Formula & Space group & System & Functional & Remark & Result \\
\hline
gas-phase reaction Ni(acac)2 → Ni(acac) + acac & - & acac: acetylacetonato & ωB97M(2)//PBE0-D3(BJ) & not checked against measurements; a ground state's spin is unsure & DH_298 (bond dissociation enthalpy) 373.9 kJ mol⁻¹ \\
decomposition of surface-bound CH$_{3}$N(CH)CH$_{3}$ to surface-bound CH$_{3}$N(C)CH$_{3}$ and hydrogen adatom on Co(0001) & - & - & rev-vdW-DF2 & - & stretched C-H bond length in the TS geometry (bond breaking) 1.40 Å; absolute value of the transition-state imaginary frequency, frozen slab 379 cm⁻¹; q$_{ads}$(TS), net Bader charge -0.25 e \\
ZnInGaO$_{4}$ & R3m & Ti-for-In substitution (TiIn), ordered structure, charge state +1, phonon-carrier scattering neglected, directionally averaged & r2SCAN + T-matrix and Boltzmann transport & this method missed its lab check on dopants that give free carriers; the defect's scattering is probably a little low; the change in the bonds probably reaches beyond the atoms calculated; the real, disordered material conducts heat much less well & κ$_{L}$ at 300 K with 1 × 10¹⁷ defects/cm³ 24.8 W/m·K; κ$_{L}$ at 300 K with 1 × 10¹⁸ defects/cm³ 24.7 W/m·K; κ$_{lat}$(300 K) at a defect concentration of 1×10¹⁹ cm⁻³ 24.4 W/m·K; 300 K lattice thermal conductivity at a defect density of 1E20 cm-3 22.2 W/m·K; lattice thermal conductivity κ$_{L}$ (300 K, 1e21 defects/cm³) 15.3 W/m·K \\
TS geometry for migration of atomic boron into the NiSi(111) surface terminated by both Ni and Si & - & axes b < a < c, 1.3 B atoms/nm², between its most stable site on the surface and that up to 2.15 Å deep & rev-vdW-DF2 & - & max. host atom displacement 0.40 Å; energy cost of distorting the host lattice 0.76 eV \\
pristine NiAl (110) facet & - & surface Ni atom (bonded to 6 Al and 4 Ni, and to Si of the adsorbate; 0.1 Å below the adsorbate-free surface's top heavy atom) beside reacted SiHCl3 (split into Cl2HSi (on Ni) and Cl (on Al and Ni)), adsorption density 1.08 nm⁻² & r2SCAN+rVV10 & other products may be lower & distance from Ni to its nearest bonded Al neighbour 2.42 Å; longest Ni–Al bond length 2.50 Å; shortest Ni–Ni bond 2.79 Å; largest bond length d(Ni–Ni) 2.96 Å; distance from surface Ni to the bonded Si atom of the adsorbate 2.18 Å \\
low-cristobalite SiO$_{2}$ (101) facet terminated by single silanols at 4.9/nm² & - & O atom (in C4H13HfN2O; bonded to H and Hf; accepting an H bond from O) of the adsorbed product of the step O-Hf(C5H5)(NMe2)2* + H2O → O-Hf(NMe2)2(OH)* + CpH (earlier: HfCp(NMe2)3 binds at O-H and loses NMe2 as HNMe2), adsorption density 0.61 nm⁻² & r2SCAN ΔSCF on r2SCAN+rVV10 geometries & its lab check passed, but had no case like this; the product may have lower forms & O 1s binding energy (referenced to the vacuum level of the adsorbate-free surface, calibrated to one measured line) 537.49 eV; binding energy offset of the oxygen 1s photoemission peak from the substrate's own peak -0.48 eV; initial-state contribution to the substrate-referenced oxygen 1s binding-energy shift -0.36 eV; O 1s XPS shift due to final-state effects, measured from the substrate's own peak -0.12 eV \\
CoCp(CO)2 adsorbed on bare monoclinic ZrO2(-111) & - & coverage 0.75 per nm², intact & ωB97M-V//r2SCAN+rVV10 & not checked against measurements & energy of adsorption, negative when adsorption is favorable -1.44 eV \\
GaN (space group P6_3mc) doped with 9.2×10²⁰ cm⁻³ of S replacing 2.08% of the N atoms & - & periodic neutral impurities, r2SCAN lattice of the undoped host, spin-orbit coupling neglected & DFT (r2SCAN) & the same calculation in HSE06 missed its lab check & Fermi energy measured from the top of the valence band 3.507 eV; doping-induced increase in optical bandgap 1.337 eV; optical (conductivity) effective mass of electrons 0.423 m0; bare plasma frequency ω$_{p}$ 1.73 eV \\
amorphous In-Ga-Zn oxide (In:Ga:Zn = 5:1:3) & - & In atom (with a share of the trapped electrons; neighbours O at 2.15, 2.15, 2.22 and 2.28 Å; nearest metal Ga at 2.67 Å; 2.69 Å from the defect) at interstitial H (charge -1; as a hydroxyl; nearest metals Ga at 2.4 Å, In at 2.4 Å, In at 2.7 Å, Ga at 2.9 Å and In at 2.9 Å) & HSE06 on r2SCAN geometries & such values missed their lab check, which had only other elements; a learned potential made the glass; the structure isn't a minimum in HSE06; metals trap two of the electrons, and in HSE06 such forms are almost never as stable as charge +1; includes a lasting rearrangement of the glass & nuclear quadrupole interaction constant C_Q(¹¹⁵In) -314 MHz; asymmetry η$_{Q}$ of the quadrupole coupling tensor 0.56 \\
solid W(iPr-amd)(C5Me5)(NtBu) & - & molecular crystal, space group Pnma, 4 formula units per primitive cell & PBE0-D4//rev-vdW-DF2 & the same calculation in rev-vdW-DF2 missed its lab check on differences between like compounds & sublimation energy excluding zero-point and thermal contributions 108.1 kJ mol⁻¹; heat of sublimation at 298 K (approximated as static energy − 2RT) 103.2 kJ mol⁻¹; D4 London dispersion contribution to the sublimation energy (no vibrations) 126.0 kJ mol⁻¹ \\
aqueous-phase [Ru(OH)$_{2}$(H$_{2}$O)$_{4}$]+ & - & octahedral, S = 1/2 & B3LYP-D4/C-PCM with no outer waters & - & highest harmonic vibrational frequency 3808 cm⁻¹ \\
the reaction CH3NHC* → CH2NHC* + H* on Ni(111) & - & - & RPBE//rev-vdW-DF2 & - & activation energy from the adsorbed reactant 1.57 eV \\
polar orthorhombic (Pca21) ZrO2 with La on 6.25% of the cation sites, Ce on 3.12% of the cation sites and compensating vacancies on 1.56% of the O sites & - & stress-free, one quasi-random Zr29La2CeO63 cell, single domain, axis 1 the long one and 3 along the polarization as counted from fluorite & r2SCAN+rVV10 & not checked against measurements & piezoelectric stress constant e33 -1.68 C/m²; piezoelectric stress constant e31 -1.24 C/m²; piezoelectric stress constant e32 -1.76 C/m²; piezoelectric stress constant e15 -0.20 C/m²; piezoelectric stress constant e24 0.73 C/m² \\
pair of neutral V and Zr atoms in vacuum & - & unrestricted formalism, lowest electronic state obtained & scalar-relativistic MP2 & less sure, as one determinant describes the pair poorly; unlike r2SCAN's & N$_{α}$ − N$_{β}$ at R = 1.5 Å 3 \\
gaseous B(OEt)2 & - & name: diethoxoboron & ωB97X-D3(BJ) & - & shortest centre–ligand B–O bond distance 1.344 Å; maximum B–O distance (central atom to ligand) 1.354 Å; angle subtended at B by two O atoms 124 deg \\
WSi$_{2}$ & I4/mmm & (112) facet, outer planes as cut: Si/Si/W/Si at depths of 0.0/0.7/1.3/2.0 Å, axes: 3.2 × 3.2 × 7.9 Å & optB88-vdW//rev-vdW-DF2 & not checked against measurements & E$_{surf}$ (at mid-range chemical potentials) 2.06 J m-2 \\